DFT results

formula	space group	case	method	remark	result
orthorhombic Ca$_{4}$NF$_{5}$	Immm	T = 600 K	r²SCAN	-	phonon thermal conductivity along the a axis 3.5 W/mK; κ$_{ph}$ ∥ b 2.0 W/mK; lattice thermal conductivity along [001] 1.8 W/mK
trigonal Ba$_{2}$HOBr	P3m1	T = 300 K	r²SCAN+rVV10	-	phonon thermal conductivity along the a axis 4.7 W/mK; κ$_{ph}$ ∥ b 4.7 W/mK; lattice thermal conductivity along [001] 3.2 W/mK
K3NpO4(O2)	P21/c	at 300 K	r²SCAN	-	phonon thermal conductivity along the a axis 1.3 W/mK; κ$_{ph}$ ∥ b 1.5 W/mK; lattice thermal conductivity along [001] 1.2 W/mK
BaLaBS4	P21/m	at 300 K	r²SCAN	-	lattice contribution to the thermal conductivity 0.95 W/mK; lattice thermal conductivity without isotope scattering 0.96 W/mK; lattice thermal conductivity κ$_{L}$ for 100 nm grains 0.76 W/mK; lattice thermal diffusivity 0.61 mm²/s; heat capacity at constant volume (C$_{v}$) 1.55 MJ/(m³ K); heat-capacity-weighted mean anharmonic linewidth relative to frequency (%) 4.7
sulvanite Cu3NbSe4	P-43m	at 600 K	r²SCAN	-	lattice contribution to the thermal conductivity 2.5 W/mK; lattice thermal conductivity without isotope scattering 2.5 W/mK; lattice thermal conductivity κ$_{L}$ for 100 nm grains 1.6 W/mK; lattice thermal diffusivity 1.4 mm²/s; heat capacity at constant volume (C$_{v}$) 1.80 MJ/(m³ K); heat-capacity-weighted mean anharmonic linewidth relative to frequency (%) 4.8
LiHoP4O12	C2/c	at 300 K	r²SCAN	-	phonon thermal conductivity along the a axis 3.1 W/mK; κ$_{ph}$ ∥ b 2.6 W/mK; lattice thermal conductivity along [001] 2.7 W/mK
tetragonal PtVO$_{4}$	I4$_{1}$md	T = 300 K	r²SCAN	-	phonon thermal conductivity along the a axis 19 W/mK; κ$_{ph}$ ∥ b 19 W/mK; lattice thermal conductivity along [001] 30 W/mK
monoclinic yttrium oxyorthogermanate (Y$_{2}$GeO$_{5}$)	P2$_{1}$/c	T = 300 K	r²SCAN	-	phonon thermal conductivity along the a axis 3.2 W/mK; κ$_{ph}$ ∥ b 5.2 W/mK; lattice thermal conductivity along [001] 4.6 W/mK
orthorhombic Co$_{2}$AlO$_{4}$	Imma	T = 600 K	r²SCAN+U	-	phonon thermal conductivity along the a axis 18 W/mK; κ$_{ph}$ ∥ b 18 W/mK; lattice thermal conductivity along [001] 17 W/mK
GaGeO3	P-31m	at 600 K	r²SCAN	-	lattice contribution to the thermal conductivity 12 W/mK; lattice thermal conductivity without isotope scattering 12 W/mK; lattice thermal conductivity κ$_{L}$ for 100 nm grains 6.5 W/mK; lattice thermal diffusivity 3.8 mm²/s; heat capacity at constant volume (C$_{v}$) 3.05 MJ/(m³ K); heat-capacity-weighted mean anharmonic linewidth relative to frequency (%) 3.0
tetragonal NiFeTeO$_{6}$	P4$_{2}$nm	T = 300 K	r²SCAN+U	-	phonon thermal conductivity along the a axis 12 W/mK; κ$_{ph}$ ∥ b 12 W/mK; lattice thermal conductivity along [001] 14 W/mK
Y5Ge4	Cmce	at 600 K	r²SCAN	metallic, and in good metals electrons carry most of the heat; by r2SCAN, their part is 6.7 W/(m K) at 300 K; the lattice part leaves out scattering by electrons, so may be too high	phonon thermal conductivity along the a axis 1.2 W/mK; κ$_{ph}$ ∥ b 1.2 W/mK; lattice thermal conductivity along [001] 1.4 W/mK